Calculated properties

ωB97M-V/SMD//B3LYP-D4 with no outer waters run on C10H16N2O8 in water, singlet, protonated at amine N ×2 and carboxyl O ×2; ligand, in any protonation state: ethylenediaminetetraacetate finished: IAO charge on the most negative donor atom = -0.73 e, IAO charge on the most positive H = 0.439 e
ωB97M-V/SMD//B3LYP-D4 with no outer waters run on C6H8N3O2(1−) (solvent: water), singlet, protonated at ring N; ligand, in any protonation state: L-histidinate finished: IAO charge on the most negative donor atom = -0.76 e, IAO charge on the most positive H = 0.343 e
ωB97M-V/SMD//B3LYP-D4 with no outer waters run on C5H10NO4⁺ cation in water, singlet, protonated at amine N and carboxyl O ×2; ligand, in any protonation state: L-glutamate finished: IAO charge on the most negative donor atom = -0.58 e, IAO charge on the most positive H = 0.439 e
ωB97M-V/SMD//B3LYP-D4 with no outer waters run on H3SiO4(1−) (solvent: water), singlet, protonated at O ×3; ligand, in any protonation state: silicate finished: IAO charge on the most negative donor atom = -1.24 e, IAO charge on the most positive H = 0.409 e
ωB97M-V/SMD//B3LYP-D4 with no outer waters run on aqueous C6H21N4³⁺, singlet, protonated at amine N ×3; ligand, in any protonation state: triethylenetetramine finished: IAO charge on the most negative donor atom = -0.54 e, IAO charge on the most positive H = 0.400 e
ωB97M-V/SMD//B3LYP-D4 with no outer waters run on aqueous C9H6NO⁻, singlet; ligand, in any protonation state: 8-hydroxyquinolinate finished: IAO charge on the most negative donor atom = -0.83 e
ωB97M-V/SMD//B3LYP-D4 with no outer waters run on C6H6O2 in water, singlet, protonated at phenolic O ×2; ligand, in any protonation state: catecholate finished: IAO charge on the most negative donor atom = -0.57 e, IAO charge on the most positive H = 0.426 e
ωB97M-V/SMD//B3LYP-D4 with no outer waters run on C7H6O2 in water, singlet, protonated at carboxyl O; ligand, in any protonation state: benzoate finished: IAO charge on the most negative donor atom = -0.60 e, IAO charge on the most positive H = 0.432 e
ωB97M-V/SMD//B3LYP-D4 with no outer waters run on C4H5O4(1−) (solvent: water), singlet, protonated at carboxyl O; ligand, in any protonation state: succinate finished: IAO charge on the most negative donor atom = -0.79 e, IAO charge on the most positive H = 0.426 e
ωB97M-V/SMD//B3LYP-D4 with no outer waters run on C4H14N3⁺ cation in water, singlet, protonated at amine N; ligand, in any protonation state: diethylenetriamine finished: IAO charge on the most negative donor atom = -0.72 e, IAO charge on the most positive H = 0.355 e
ωB97M-V/SMD//B3LYP-D4 with no outer waters run on aqueous HCO3⁻, singlet, protonated at O; ligand, in any protonation state: carbonate finished: IAO charge on the most negative donor atom = -0.80 e, IAO charge on the most positive H = 0.414 e
ωB97M-V/SMD//B3LYP-D4 with no outer waters run on C6H5O2(1−) (solvent: water), singlet, protonated at phenolic O; ligand, in any protonation state: catecholate finished: IAO charge on the most negative donor atom = -0.86 e, IAO charge on the most positive H = 0.395 e
ωB97M-V/SMD//B3LYP-D4 with no outer waters run on NH3 in water, singlet finished: IAO charge on the most negative donor atom = -0.91 e, IAO charge on the most positive H = 0.304 e